ordered In0.75Ga0.25P0.5As0.5 [Pm], neutral P interstitial, calculated in a cell of 32 atoms by DFT-PBEsol → maximum atomic displacement in the host lattice 1.143 Å
rock-salt tin(II) telluride, neutral interstitial Li, calculated in a cell of 32 atoms by DFT-r2SCAN → maximum atomic displacement in the host lattice 0.278 Å
CuS2 [Pa-3], neutral S interstitial, 24-atom cell by DFT-PBE → maximum atomic displacement in the host lattice 0.925 Å
rutile TiO2 [P42/mnm], neutral N interstitial, 24-atom cell by DFT-PBE → maximum atomic displacement in the host lattice 0.686 Å
Pb2ZrTiO6 [Pmm2], neutral O vacancy (next to 1 Zr), 30-atom cell by DFT-PBEsol → maximum atomic displacement in the host lattice 0.657 Å
Mg-Mo-Ga compound Mg14MoGa [Amm2], neutral interstitial H, calculated in a cell of 32 atoms by DFT-PBEsol → maximum atomic displacement in the host lattice 0.066 Å
hexagonal lithium iodide, neutral Li interstitial, -1.2% biaxial strain in the (0001) plane, 36-atom supercell by DFT-PBE → maximum atomic displacement in the host lattice 0.474 Å
ZrMoS3Te [P3m1], neutral S interstitial, 24-atom cell by PBE+D3(BJ) → maximum atomic displacement in the host lattice 1.157 Å